We ran ωB97M-V//ωB97X-D3(BJ) on the reactant complex of the gas-phase abstraction Ru(CH2CHCHCH2)(PhEt) + NH2 → Ru(cyclo[C(CHCH3)CHCHCHCHCH])(CH2CHCHCH2) + NH3 (doublet; PhEt: ethylbenzene) (remark: not checked against measurements) and found that its enthalpy minus the summed enthalpies of the isolated reactants, all at 298 K is -19.6 kJ/mol.
We ran PBEsol on HSE06 geometries on the germanium-vacancy pair (Ge(Al)–V(Al)) in aluminum nitride (charge +1, spin 3/2, about Cs symmetry, nucleus: Al with 4 N at 1.87 to 1.89 Å, 1.88 Å from the atom with the most spin, mean of 2 alike) and found that its spin-up minus spin-down electron count in the atom's Voronoi cell is 0.002 electrons.
When a tantalum interstitial (Ta(i)) in corundum (aluminum oxide) (charge 0, spin 1/2, about C1 symmetry, nucleus: Al with 6 O at 1.83 to 2.05 Å, 2.96 Å from the atom with the most spin) is calculated with PBEsol on HSE06 geometries (remark: the isotropic part lacks core polarization), the ²⁷Al isotropic hyperfine coupling constant is 25.1 MHz and the ²⁷Al dipolar hyperfine coupling b (A∥ = a_iso + 2b) is 0.60 MHz.
We ran HSE06 on trivalent Si center back-bonded to two Si atoms and one O atom near the Si(001)/Al2O3 interface (0.6 Å into the Si from interface 2, the lower (001) face of Si against Al2O3, total charge 0, reaction: Si• + HF → Si-F + H) (remark: one path at one site in one model; the released atom ends up bonded, not free; an end point may not be fully relaxed; more than one step, with one saddle converged; not checked against measurements) and found that its transition-state energy relative to the isolated neutral dangling bond and gas-phase HF is 1.06 eV.
When a Ga atom (bonded to 4 O; 3.79 Å from the defect) at interstitial H (charge -1; as H on metal; nearest metals Zn at 1.6 Å, Zn at 1.7 Å, Zn at 2.9 Å, Zn at 3.1 Å and Zn at 3.2 Å) in amorphous oxide with a metal composition of In:Ga:Zn = 1:3:6 is calculated with r2SCAN (remark: not checked against measurements; a learned potential made the glass; usually not the lowest form at this charge; includes a lasting rearrangement of the glass; without the cell's charged background, about 0.2 eV higher per unit of positive charge; with the core hole its sign may differ), the ΔEB(Ga 1s, initial state) with respect to the pristine-film Ga average is 0.09 eV and the initial-state Ga 1s core-level shift (CLS) from the same atom's binding energy in the pristine structure is -0.10 eV.
We ran TASK on oxygen interstitial close to the amorphous HfO2/amorphous InGaZnO4 interface (a-HfO2 at 0.0 Å from interface 1, charge state +2: 2 O, charge state -2: 1 Ga + 1 Hf + 1 Zn) (remark: one site in one model; a metastable level in HSE06; includes a wider rearrangement of the stack; the defect moves or rebonds away from this site; the same calculation in HSE06 missed its lab check) and found that its 0/-1 CTL referenced to the VBM of amorphous InGaZnO4 is 1.90 eV.
We ran harmonic transition-state theory on optB88-vdW//rev-vdW-DF2 on the surface reaction CH3CH2OH_ads → CH3CH2O_ads + H_ads on Ru(0001) with 9.8 × 10¹⁴ cm⁻² of preadsorbed CO (surface cell area 1.02 nm²) (remark: the same calculation in rev-vdW-DF2 missed its lab check on clean surfaces' barriers; the barrier may be too high, as the path starts above the reactants' lowest state; any barrier to entering the layer is left out) and found that its log₁₀ of the reaction probability per gas-surface collision at 300 °C, without blocking by the layer is -2.8.
We ran HISS on one H sitting in an O vacancy of amorphous In-Y oxide having In:Y = 5:1 (6 potential electron traps sampled, Fermi level at the conduction band bottom) (remark: a learned potential made the glass; not checked against measurements) and found that its percentage of sites favoring the +1 charge state energetically is 100 %.
When the reaction Al(CH3)3* → Al(CH3)2* + CH3* on Al-terminated RuAl(100) precovered with 1.9 chd per nm² (1.61 nm² cell, chd: 1,3-cyclohexadiene) is calculated with optB88-vdW//rev-vdW-DF2 (remark: the same calculation in rev-vdW-DF2 missed its lab check on clean surfaces' barriers; the program warned about an electronic state), the activation barrier for the back reaction starting from separately adsorbed products is 0.67 eV.
When an aluminum-for-molybdenum substitution (Al(Mo)) in α-molybdenum(VI) oxide is calculated with HSE06 (remark: this charge state isn't settled), the d_min(Al–O), q = -2 is 1.77 Å and the off-center distance of the Al dopant, charge state -2 is 0.17 Å.
We ran rev-vdW-DF2 on the band of the Si-H stretch of SiH3 bonded to O (the 3rd highest in wavenumber of 3 such; one mode per cell) at the reacting site before the step O-SiH3* + H2O → O-SiH2(OH)* + H2 (earlier: SiH3(NiPr2) binds at O-H and loses NiPr2 as HNiPr2) on OH-terminated amorphous InGaZnO4 (6.9 OH nm⁻²) (cell area 1.2 nm²) (remark: not checked against measurements; one small patch, and a learned potential made the glass) and found that its surface-normal component of the infrared intensity per cell is 1.4 km/mol.
We ran HSE06 on Al on Ga's site next to Ti on Ga's site in β-Ga2O3 in C2/m (charge 0, spin 1/2, on the Ga site with 6 O at a mean 2.00 Å and the Ga site with 6 O at a mean 2.00 Å, about C1 symmetry, nucleus: Ga with 4 O at 1.83 to 1.86 Å, 3.46 Å from the atom with the most spin) (remark: rough, as it's sensitive to the k-mesh; the isotropic part lacks core polarization) and found that its smallest-magnitude principal value of the ⁶⁹Ga hyperfine tensor is 7.12 MHz, its middle principal value of A(⁶⁹Ga) by magnitude is 7.26 MHz and its ⁶⁹Ga A-tensor eigenvalue of largest magnitude is 8.90 MHz.